First-principles data

| Crystal | Symmetry | Case | Functional | Remark | Result |
|---|---|---|---|---|---|
| the gas-phase dissociative ionization e⁻ + YOCl → YCl⁺ + O + 2 e⁻ | - | - | PBE0-D3(BJ)//ωB97X-D3(BJ) | not checked against measurements | thermochemical threshold energy at 0 K 13.03 eV |
| layered hexagonal (held flat) Al0.75Sc0.25N with Y on 8.33% of the cation sites | - | clamped to the wurtzite phase's (0001) plane at -1% biaxial strain, one quasi-random Al32Sc12Y4N48 cell | r²SCAN+rVV10 | not checked against measurements | energy relative to the wurtzite film 343.3 meV per formula unit |
| bare W(110) slab | - | reaction HfCl4 → HfCl3* + Cl* at a full inhibitor layer of C6H6 (bound by C6H6 → C6H5* + ½ H2; 2.7 per nm²), less one molecule per cell,, 1.48 nm² cell, gas at 10 Pa | transition-state theory on rev-vdW-DF2//r²SCAN+rVV10 | not checked against measurements; from a constrained structure, not a true saddle; its electronic state is in doubt; with estimated vibrations | log10 of the reverse rate constant in s⁻¹ (250 °C) 12.0 |
| the gas-phase dissociation pyrazole → C3H3N2 (SMILES C1=C[N]N=C1) + H | - | - | PBE0-D3(BJ)//ωB97X-D3(BJ) | not checked against measurements | bond dissociation energy at 0 K 4.62 eV |
| amorphous In-Ga-Zn oxide (In:Ga:Zn = 10:1:1) | - | O atom (bonded to 4 In at 2.15 to 2.21 Å), defect-free, quenched sample 1 | LAK on r²SCAN geometries | such values missed their lab check; a learned potential made the glass | quadrupole coupling C_Q of ¹⁷O 1.97 MHz |
| bare Mo(110) slab | - | reaction CF3COOH → C2OF3* + O* + H* (in which further bonds part too), 1.12 nm² cell, gas at 10 Pa | transition-state theory on r²SCAN+rVV10 | this method missed its lab check on sticking probabilities | Arrhenius activation energy of the reaction from the adsorbed state (250 °C) 0.48 eV; log10 of the prefactor of the reaction from the adsorbed state in s⁻¹ (250 °C) 13.2; log10 of the rate constant of the reaction from the adsorbed state in s⁻¹ (250 °C) 8.5; log10 of the reaction probability per collision (250 °C) 0.0 |
| (101)-oriented α-cristobalite SiO₂ with a single-silanol surface concentration of 4.9 × 10¹⁴ cm⁻² | - | C atom (in a molecule with no bond to the surface; bonded to 2 H and 2 C; one of 2 alike) of intact adsorbed BuSH, coverage 0.61 per nm² | r²SCAN+rVV10 | - | shortest bond length C-H 1.09 Å; longest bond length C-H 1.10 Å; bond length C-C 1.53 Å; height above the adsorbate-free surface's top heavy atom 2.3 Å |
| polar orthorhombic HfO₂ | Pca2₁ | Snᵢ migration, path: the lowest for long-range travel along one line, charge 0 | PBEsol | not checked against measurements | migration barrier 1.41 eV |
| MoC | P6̄m2 | Coᵢ migration | optB86b-vdW on r²SCAN geometries | - | magnetic moment of Co (at the transition state) 0.0 μB |
| wurtzite CdSe | P6₃mc | F_Se | r²SCAN+rVV10 with HSE06 band edges + a hydrogenic model with r²SCAN's band mass | spin-orbit coupling matters here, and is left out; this method missed its lab check | transition level above valence band (+1/0) 1.57 eV; transition level below conduction band (+1/0) 0.02 eV |
| perovskite CaTiO3 with 2 N for O and 1 O vacancy in 8 formula units | - | lowest arrangement found, stress-free, space group P1, pseudocubic axes a ≤ b ≤ c | LDA | not checked against measurements; the cell is polar, so this may be a frozen ferroelectric's response; includes local shifts around the defects | ionic polarization from formal charges 5.0 μC/cm² |
| Pt | Fm3̄m | Ti substituting for Pt at an intrinsic stacking fault (ISF) on (111) | r2SCAN | not checked against measurements | segregation energy (on the site nearest the fault plane, negative if bound) -0.009 eV; segregation energy (on the lowest site near the fault, negative if bound) -0.058 eV |
| gas-phase dissociative electron attachment e⁻ + TaCl3(OMe) → TaCl2(OMe) + Cl⁻ | - | - | r²SCAN-D4//ωB97X-D3(BJ) | not checked against measurements | thermochemical threshold energy at 0 K 0.84 eV |
| amorphous indium gallium zinc oxide with an atomic ratio of In:Ga:Zn = 4:2:3 | - | O atom (bonded to 2 In and 2 Zn; 2.93 Å from the defect) at an O vacancy (charge 0; the missing O was bonded to 3 In and 1 Zn; nearest metals Zn at 1.8 Å, In at 2.1 Å, In at 2.6 Å, In at 2.7 Å and Ga at 3.1 Å) | HSE06 on r²SCAN geometries | such values missed their lab check; a learned potential made the glass; the sign means little, as η is near 1 | quadrupole coupling C_Q of ¹⁷O 1.38 MHz |
| near-interface hydrogen interstitial in SiO₂/4H-SiC(11̄00) | - | 2.9 Å into the 4H-SiC from interface 1, bonded to 1 C + 1 Si at charge +1, bonded to 3 Si at charge -1, Fermi level at the VBM of 4H-SiC, against H2 molecules | HSE06 | one site in one model; not checked against measurements | formation energy (charge +1) 0.41 eV; formation energy (charge 0) 2.89 eV |
| F interstitial in 3:1:1 (In:Ga:Zn) amorphous In-Ga-Zn oxide | - | at a site where it rests at charge -1 as a fluoride ion, with F bonded to In at 2.23 Å, In at 2.35 Å, In at 2.52 Å, Fermi level at the conduction band minimum, against ½F2 | HISS | a learned potential made the glass; not checked against measurements; one site in one model | formation energy (charge -1) -3.64 eV |